Computed values

Q: What does r²SCAN give for a substitutional Ge impurity at the Si site ($\mathrm{Ge_{Si}}$) (site 2 of 4) in palladium nickel silicide Pd$_3$NiSi$_4$ (Pm, monoclinic) (1 in 16)?
A: The lattice parameter a is 5.529 angstrom, the lattice parameter b is 3.391 angstrom, the c lattice constant is 6.041 angstrom, the average distance from the dopant site to its 8 nearest neighbors is 2.600 angstrom and the relative change in volume per atom is 0.599 %.

Task: estimate the r²SCAN result for a substitutional Ca impurity at the Sr site ($\mathrm{Ca_{Sr}}$) (18-fold site) in intermetallic Sr$_3$Ag$_9$In$_2$ (C2/m, monoclinic) (1 in 6).
Answer: lattice parameter a 14.86 angstrom, lattice parameter b 9.688 angstrom, c lattice constant 4.776 angstrom, average distance from the dopant site to its 18 nearest neighbors 3.642 angstrom and relative change in volume per atom -0.735 %

Q: What does r²SCAN give for a substitutional Mn impurity at the Si site ($\mathrm{Mn_{Si}}$) in Ge$_2$Si (P31m, trigonal) (1 in 12)?
A: The lattice parameter a is 6.821 angstrom, the c lattice constant is 6.527 angstrom, the average distance from the dopant site to its 4 nearest neighbors is 2.441 angstrom and the relative change in volume per atom is 0.617 %.

Q: What does r²SCAN give for a substitutional P impurity at the Si site ($\mathrm{P_{Si}}$) in Ge$_5$Si (P31m, trigonal) (1 in 6)?
A: The lattice parameter a is 6.888 angstrom, the c lattice constant is 6.519 angstrom, the average distance from the dopant site to its 4 nearest neighbors is 2.400 angstrom and the relative change in volume per atom is 0.170 %.

Task: estimate the r²SCAN result for a substitutional Br impurity at the S site ($\mathrm{Br_{S}}$) (next to 3 Hf and 3 Zr) in HfZr$_3$C$_2$S$_2$ (P3m1, trigonal) (1 in 8).
Answer: lattice parameter a 3.422 angstrom, c lattice constant 12.24 angstrom, average distance from the dopant site to its 6 nearest neighbors 2.781 angstrom and relative change in volume per atom 1.187 %

Q: What does r²SCAN give for the titanium vanadium germanide TiVGe (I4/mmm, tetragonal)?
A: The lattice parameter a is 3.593 angstrom and the c lattice constant is 13.91 angstrom.

Task: estimate the r²SCAN result for a substitutional I impurity at the Te site ($\mathrm{I_{Te}}$) (site 1 of 2) in barium indium telluride BaIn$_2$Te$_4$ (Cccm, orthorhombic) (1 in 16).
Answer: lattice parameter a 7.275 angstrom, lattice parameter b 12.23 angstrom, c lattice constant 12.35 angstrom, average distance from the dopant site to its 2 nearest neighbors 3.060 angstrom and relative change in volume per atom 0.518 %

Q: What does r²SCAN give for the lanthanum copper phosphide La$_2$Cu$_2$P$_3$ (P$\bar{1}$, triclinic)?
A: The lattice parameter a is 4.098 angstrom, the lattice parameter b is 7.918 angstrom and the c lattice constant is 9.351 angstrom.

Task: estimate the r²SCAN result for a substitutional Mo impurity at the Hf site ($\mathrm{Mo_{Hf}}$) in intermetallic MgHfBi (I4/mmm, tetragonal) (1 in 10).
Answer: lattice parameter a 4.366 angstrom, c lattice constant 15.00 angstrom, average distance from the dopant site to its 12 nearest neighbors 3.071 angstrom and relative change in volume per atom -1.387 %

Task: estimate the r²SCAN result for Ta4Pt5Ge5 (P1).
Answer: lattice parameter a 6.035 angstrom, lattice parameter b 7.340 angstrom and c lattice constant 7.343 angstrom

Task: estimate the r²SCAN result for intermetallic YTiIr$_2$Al (I$\bar{4}$m2, tetragonal).
Answer: lattice parameter a 4.020 angstrom, c lattice constant 11.39 angstrom, mass per unit volume 9.886 g/cm³, mean nearest-neighbour distance 2.652 angstrom and minimum nearest-neighbour distance 2.532 angstrom

Task: estimate the r²SCAN result for a substitutional Nb impurity at the Sc site ($\mathrm{Nb_{Sc}}$) in intermetallic ScRhZn$_4$ (F$\bar{4}$3m, cubic) (1 in 4).
Answer: lattice parameter a 7.002 angstrom, average distance from the dopant site to its 16 nearest neighbors 2.920 angstrom and relative change in volume per atom -0.234 %